{"formula": "ordered In0.75Ga0.25Te0.5Se0.5", "sg": "R3m", "case": "neutral Te vacancy (site 1 of 2), supercell size: 32 atoms, reference: pure elements", "xc": "r2SCAN+D4+SOC", "remark": "doubtful: it includes the strain energy of another functional's geometry", "energy of formation [eV]": 1.9}